Computed values

[GGA-PBEsol] Sc3As2 (R-3m, no. 166): average DOS within approximately ±0.2 eV of the Fermi level = 0.831 states/eV per atom
[LAK] Pb2PtCaO6 (Cmmm, no. 65), +4.5% uniaxial strain along [100] (remark: doubtful: the average over energy may be far from the value at the Fermi level itself, and can even change the other way): average DOS within approximately ±0.2 eV of the Fermi level = 0.149 states/eV per atom
[HSE03] ZnK3F6 (P-1, no. 2), -1.5% biaxial strain in the (001) plane (remark: doubtful: a missing or small moment may come from starting with too little spin, or none): average DOS within approximately ±0.2 eV of the Fermi level = 0.605 states/eV per atom
[r²SCAN+SOC] TaNbAg (P4/nmm): average DOS within approximately ±0.2 eV of the Fermi level = 0.620 states/eV per atom
[GGA-PBEsol] Ir2Zr2Ca (I4/mmm, no. 139), -1.5% biaxial strain in the (001) plane: average DOS within approximately ±0.2 eV of the Fermi level = 0.668 states/eV per atom, energy relative to the unstrained structure = 4.822 meV per atom, ⟨σ_∥⟩ (tension positive) = -2.503 GPa
[LDA] MoTa2N3 (R32, no. 155): average DOS within approximately ±0.2 eV of the Fermi level = 0.391 states/eV per atom
[optB88-vdW] ordered In0.75Ga0.25 (I4/mmm, no. 139): average DOS within approximately ±0.2 eV of the Fermi level = 0.492 states/eV per atom
[HSE] NiCoTiHf (Amm2, no. 38): average DOS within approximately ±0.2 eV of the Fermi level = 0.651 states/eV per atom, ⟨v_F⟩ = 3.213 10⁵ m/s
[HISS] GaW (Cmcm, no. 63): average DOS within approximately ±0.2 eV of the Fermi level = 0.445 states/eV per atom, ⟨v_F⟩ = 6.036 10⁵ m/s
[PBEsol+U] RhLu2MgO6 (R-3, no. 148): average DOS within approximately ±0.2 eV of the Fermi level = 0.547 states/eV per atom, near-E_F spin polarization = -49.12 %, highest spin moment of any atom = 0.490 μB
[vdW-DF-cx] Pb3Sn2Si3 (Cmm2, no. 35), -0.5% biaxial strain in the (001) plane: average DOS within approximately ±0.2 eV of the Fermi level = 0.181 states/eV per atom, energy relative to the unstrained structure = 0.291 meV per atom, ⟨σ_∥⟩ (tension positive) = -0.276 GPa
[LDA] FeSi (Pm-3m, no. 221): average DOS within approximately ±0.2 eV of the Fermi level = 0.358 states/eV per atom